Computed values

When a free-standing (100) film of 8 cation layers cut from tetragonal (P42/nmc) HfO2 (indexed on a 3.6 × 3.6 × 5.2 Å cell, with 3 × (O replaced by 2 F) on each face per 37 Å² cell) is calculated with r2SCAN on r2SCAN+rVV10 geometries (remark: not checked against measurements; it may have no barrier to the lower form; only metastable), the surface energy (mean of both faces, relative to the crystal and free HF and H2O at 0 K) is -0.95 J m⁻², the ΔE vs. bulk m-phase (P21/c) and free HF and H<sub>2</sub>O at 0 K is -124.0 meV per cation and the absolute vacuum-level difference between the two surfaces is 0.18 eV. When a free-standing (010) film of 6 cation layers cut from monoclinic (P21/c) ZrO2 (2×1 cell, bare) is calculated with HSE06 on r2SCAN+rVV10 geometries (remark: not checked against measurements), the surface energy (mean of both faces) is 1.30 J m⁻², the ΔE<sub>tot</sub> w.r.t. the bulk P21/c phase is 361.3 meV per cation and the absolute vacuum-level difference between the two surfaces is 0.00 eV. When a free-standing (110) film of 6 cation layers cut from tetragonal (P42/nmc) Hf0.5Zr0.5O2 (indexed on a 3.6 × 3.6 × 5.2 Å cell, Hf and Zr in alternate planes, with 2 × (O replaced by NH) on each face per 26 Å² cell) is calculated with r2SCAN on r2SCAN+rVV10 geometries (remark: not checked against measurements; it may have no barrier to the lower form; only metastable), the surface energy (mean of both faces, relative to the crystal and free NH3 and H2O at 0 K) is 3.05 J m⁻², the ΔE vs. bulk m-phase (P21/c) and free NH<sub>3</sub> and H<sub>2</sub>O at 0 K is 945.2 meV per cation and the substitution energy relative to the clean slab, per O replaced by NH, with NH<sub>3</sub> as reactant and H<sub>2</sub>O as by-product (negative if exothermic) is 0.922 eV.